Calculated properties

| Crystal | Case | Functional | Remark | Result |
|---|---|---|---|---|
| otherwise H-covered Si(001)-(2×1) with SB steps (rebonded) | reaction SbH3(g) → SbH2* + H* (dissociative adsorption) at two neighbouring rebonded atoms at a step's foot (bare Si and bare Si), 4.73 nm² surface cell | r2SCAN+rVV10 | not checked against measurements | reaction energy (from the separated reactants to the product) -2.86 eV |
| Ru(0001) (clean surface) | reaction AlMe3 → AlMe2* + Me* (AlMe3 = trimethylaluminium) at a full inhibitor layer of bis(dimethylamino)dimethylsilane (bound by SiMe2(NMe2)2 → SiC6H17N2* + ½ H2; 1.9 per nm²), 1.57 nm² supercell | optB88-vdW//r2SCAN+rVV10 | not checked against measurements; the inhibitors move aside, over an unknown barrier | reaction energy (from the separated reactants to the adsorbed products) -0.76 eV |
| dissociation of adsorbed AlCl2 into adsorbed AlCl and Cl on Mo(110) | - | RPBE//rev-vdW-DF2 | this method puts whole depositions too far uphill | reaction energy (each species adsorbed separately) -0.83 eV |
| otherwise H-covered 4H-SiC(000-1) with bilayer steps | reaction PH2* → PH* + H* (decomposition of an adsorbed fragment; the group's H moves to a surface Si atom that is two bonds from its site) at two neighbouring atoms of a step's edge (Si-PH2 and bare Si), 2.62 nm² cell | ωB97M-V//r2SCAN+rVV10 | not checked against measurements | reaction energy -0.41 eV |
| elementary step *Rh(hfac)(CO)2 → *Rh(CO)2 + *hfac over Rh(111) | hfac: hexafluoroacetylacetonate | optB88-vdW//rev-vdW-DF2 | this method puts whole depositions too far uphill | reaction energy (each species adsorbed separately) 0.23 eV |
| H elimination from cyclo[CCH2CH2CHCHCH2CH2CH]* to give cyclo[CCH2CHCHCHCH2CH2CH]* + H* on the Si-terminated (011) face of IrSi (b < a < c) | - | rev-vdW-DF2 | not checked against measurements | reaction energy (each species adsorbed separately) 0.04 eV |
| surface reaction C2H4* + O* ⟶ CH2CH* + OH* on the Cu(111) slab | - | RPBE//rev-vdW-DF2 | not checked against measurements | reaction energy (each species adsorbed separately) 0.24 eV |
| TiN (100), bare | reaction Ru(tmm)(CO)3 → Ru(tmm)(CO)2* + CO* (Ru(tmm)(CO)3 = tricarbonyl(trimethylenemethane)ruthenium) at a full inhibitor layer of thiophene (bound by thiophene → C4H3S* + ½ H2; 3.9 per nm²), 1.78 nm² supercell | optB88-vdW//r2SCAN+rVV10 | not checked against measurements; other bonds change too | reaction energy (from the separated reactants to the adsorbed products) 0.68 eV |
| reaction IrCp(CO)2* → Ir(cyclo[CCHCHCHCH])(CO)2* + H* on Al/Ir-terminated IrAl(110) | - | optB88-vdW//rev-vdW-DF2 | this method puts whole depositions too far uphill | reaction energy (each species adsorbed separately) -0.22 eV |
| amorphous-phase Si2N2O | reaction Si-N + H2O → Si-OH + H-N of one molecule with one Si-N bond, for one representative 1.75 Å Si–N bond, attacked Si coordinated by 4 N, leaving N by 3 Si, at 90° and 151° to the breaking bond | r2SCAN on r2SCAN+rVV10 geometries | the same calculation in r2SCAN+rVV10 missed its lab check on reaction energies; a learned potential made the glass | reaction energy (from the free gas and the empty glass, negative if favourable) 1.02 eV |
| the reaction cyclo[CH(SiH3)CHCHCHCH]* → (Cp)* + SiH3* on Si-terminated MnP-type RhSi(011) (axes b < a < c) | - | optB88-vdW//rev-vdW-DF2 | not checked against measurements; a pose with a barely broken bond is lower | reaction energy (each species adsorbed separately) -0.38 eV |
| the reaction C2H5* → C2H4* + H* on Si-terminated TaSi2(10-12) | - | rev-vdW-DF2 | not checked against measurements | reaction energy (each species adsorbed separately) 0.32 eV |
| splitting of chemisorbed SiH3 into adsorbed SiH2 and a hydrogen adatom on Si-terminated NbSi2(10-12) | - | RPBE//rev-vdW-DF2 | not checked against measurements | reaction energy (each species adsorbed separately) -0.38 eV |
| SiBrCH3* → CH3* + SiBr* on Si-terminated tetragonal MoSi2(112) | - | r2SCAN+rVV10//rev-vdW-DF2 | not checked against measurements; the surface itself rearranges | reaction energy (each species adsorbed separately) -0.17 eV |
| amorphous Si3N4 film surface with NH2 and NH site densities of 4.3 and 4.3 nm⁻², respectively | reaction N-H* + MoO2(acac)2 → N-MoO2(acac)* + Hacac (MoO2(acac)2 = bis(acetylacetonato)dioxomolybdenum), 2.33 nm² supercell | ωB97M-V//r2SCAN+rVV10 | not checked against measurements; its edge-sharing tetrahedra may be unusually reactive; one patch of a glass that a learned potential made; the slab has a lower form | reaction energy (from the separated reactants to the adsorbed products) -0.88 eV; reaction energy (from the separated reactants to the separated products) -0.02 eV; desorption energy of the gaseous product 0.86 eV |
| clean Si(001)-2×1 | reaction Sb (adatom) + Si (top layer) → Sb (top layer) + Si (adatom) (an adatom's exchange into the top layer), 2.36 nm² cell | rev-vdW-DF2//r2SCAN+rVV10 | not checked against measurements; a bare dimer is flat rather than buckled in some state; other bonds change too | reaction energy 0.11 eV |